First-principles data

| crystal | case | functional | remark | result |
|---|---|---|---|---|
| the gas-phase dissociation AsH2(vinyl)⁺ → AsH(vinyl)⁺ + H | - | ωB97M-V//ωB97X-D3(BJ) | not checked against measurements | dissociation energy D_0 2.22 eV |
| reaction Rh(MeCp)* → Rh(cyclo[C(CH2)CHCHCHCH])* + H* on Rh(211) | - | RPBE//rev-vdW-DF2 | - | forward activation barrier from the adsorbed reactant 0.66 eV |
| hexagonal La2O3 | nickel atom occupying a lanthanum lattice site (NiLa) | r2SCAN with HSE06 band edges | less sure for a partly filled d or f shell; r2SCAN misplaces the host's 4f levels; the host's gap may be too narrow; this method missed its lab check | (+2/0) transition level above the valence band 1.21 eV; (+2/0) transition level below the conduction band 4.08 eV; (0/-1) acceptor level above the valence band 1.90 eV; (0/-1) acceptor level below the conduction band 3.39 eV; (-1/-2) double acceptor level above the valence band 3.38 eV; (-1/-2) double acceptor level below the conduction band 1.90 eV |
| NiSi(010) (clean surface, Pnma indexing, b = shortest axis) | O atom (in OH; bonded to H, and to Si of the surface) of reacted acetic acid (split into C2H3O (on Ni and Si) and OH (on Si)), surface coverage 0.89 nm⁻² | RPBE ΔSCF on r2SCAN+rVV10 geometries | not checked against measurements; the thin slab distorts; the surface is metastable, as it has a lower form; other products may be lower | binding-energy shift ΔE_b of the O 1s photoemission peak after adding the work function of the surface without adsorbates, taking O attached to H and C in gas-phase AcOH as zero -4.15 eV |